Computed values

r²SCAN predicts that Zr4NiSi in P4/mcc has a current spin polarization P (majority minus minority) of 12 %, a smallest principal value of the plasma frequency tensor of 2.29 eV, a largest plasma energy ħω_p along any direction of 3.27 eV, a product of bulk resistivity and electron mean free path of 20.1 10⁻¹⁶ Ω m², a ρλ along the best axis of 14.0 10⁻¹⁶ Ω m² and a ρλ figure of merit along the least favorable axis of 25.7 10⁻¹⁶ Ω m².

r²SCAN gives orthorhombic Zr2HIBr5 in Amm2 a current spin polarization P (majority minus minority) of 0.0 %, a smallest principal value of the plasma frequency tensor of 0.08 eV, a highest plasma energy ħω_p calculated with r2SCAN of 3.20 eV, a product of bulk resistivity and electron mean free path of 80.4 10⁻¹⁶ Ω m², a ρλ along the best axis of 26.9 10⁻¹⁶ Ω m² and an RMS Fermi velocity vF,rms of 5.60 10⁵ m/s.

PBE predicts that tetragonal V2Pd2Ga in I4/mmm has a current spin polarization P (majority minus minority) of 0.0 %.

r²SCAN+rVV10 predicts that tetragonal CsIn2As2 in I4/mmm has a current spin polarization P (majority minus minority) of 0.0 %, an RMS Fermi velocity vF,rms of 9.23 10⁵ m/s, a smallest principal value of the plasma frequency tensor of 0.75 eV, a product of bulk resistivity and electron mean free path of 35.3 10⁻¹⁶ Ω m², a ρλ along the best axis of 24.1 10⁻¹⁶ Ω m² and a ρλ figure of merit along the least favorable axis of 468.3 10⁻¹⁶ Ω m².

r²SCAN+rVV10 predicts that hexagonal La2Ru2I in P6_3/mmc has a current spin polarization P (majority minus minority) of -22 %, an RMS Fermi velocity vF,rms of 3.56 10⁵ m/s, a smallest principal value of the plasma frequency tensor of 0.54 eV, a product of bulk resistivity and electron mean free path of 57.3 10⁻¹⁶ Ω m², a ρλ along the best axis of 39.9 10⁻¹⁶ Ω m² and a ρλ figure of merit along the least favorable axis of 431.7 10⁻¹⁶ Ω m².

r²SCAN+rVV10 predicts that monoclinic Y2IrGe2 in C2/m has a current spin polarization P (majority minus minority) of 0.0 %, an RMS Fermi velocity vF,rms of 4.20 10⁵ m/s, a smallest principal value of the plasma frequency tensor of 2.39 eV, a product of bulk resistivity and electron mean free path of 26.1 10⁻¹⁶ Ω m², a ρλ along the best axis of 20.0 10⁻¹⁶ Ω m² and a ρλ figure of merit along the least favorable axis of 35.0 10⁻¹⁶ Ω m².

r²SCAN gives BaPdP in P-6m2 a current spin polarization P (majority minus minority) of 0.0 %, a smallest principal value of the plasma frequency tensor of 1.09 eV, a largest plasma energy ħω_p along any direction of 5.43 eV, a product of bulk resistivity and electron mean free path of 17.9 10⁻¹⁶ Ω m², a ρλ along the best axis of 12.4 10⁻¹⁶ Ω m² and a ρλ figure of merit along the least favorable axis of 147.5 10⁻¹⁶ Ω m².

r²SCAN predicts that inverse perovskite Ti3InN has a current spin polarization P (majority minus minority) of 0.0 %, a smallest principal value of the plasma frequency tensor of 1.02 eV, a largest plasma energy ħω_p along any direction of 1.02 eV, a product of bulk resistivity and electron mean free path of 67.0 10⁻¹⁶ Ω m², a ρλ along the best axis of 67.0 10⁻¹⁶ Ω m² and a ρλ figure of merit along the least favorable axis of 67.0 10⁻¹⁶ Ω m².

r²SCAN+rVV10 gives tetragonal Rh2PtBe4 in I4/mmm a current spin polarization P (majority minus minority) of 0.0 %, an RMS Fermi velocity vF,rms of 8.92 10⁵ m/s, a smallest principal value of the plasma frequency tensor of 4.11 eV, a product of bulk resistivity and electron mean free path of 11.8 10⁻¹⁶ Ω m², a ρλ along the best axis of 9.2 10⁻¹⁶ Ω m² and a ρλ figure of merit along the least favorable axis of 27.4 10⁻¹⁶ Ω m².

r²SCAN predicts that hexagonal Zr2Rh in P6_222 has a current spin polarization P (majority minus minority) of 0.0 %, a smallest principal value of the plasma frequency tensor of 1.74 eV, a largest plasma energy ħω_p along any direction of 1.77 eV, a product of bulk resistivity and electron mean free path of 27.5 10⁻¹⁶ Ω m², a ρλ along the best axis of 26.9 10⁻¹⁶ Ω m² and a ρλ figure of merit along the least favorable axis of 27.8 10⁻¹⁶ Ω m².

r²SCAN gives hexagonal Y7Pt3 in P6_3mc a current spin polarization P (majority minus minority) of 14 %, a smallest principal value of the plasma frequency tensor of 1.25 eV, a largest plasma energy ħω_p along any direction of 1.26 eV, a product of bulk resistivity and electron mean free path of 40.6 10⁻¹⁶ Ω m², a ρλ along the best axis of 40.1 10⁻¹⁶ Ω m² and a ρλ figure of merit along the least favorable axis of 40.8 10⁻¹⁶ Ω m².

r²SCAN+rVV10 gives hexagonal Rb2PdPb6 in P-62m a current spin polarization P (majority minus minority) of 0.0 %, an RMS Fermi velocity vF,rms of 4.46 10⁵ m/s, a smallest principal value of the plasma frequency tensor of 1.42 eV, a product of bulk resistivity and electron mean free path of 28.5 10⁻¹⁶ Ω m², a ρλ along the best axis of 12.0 10⁻¹⁶ Ω m² and a ρλ figure of merit along the least favorable axis of 89.6 10⁻¹⁶ Ω m².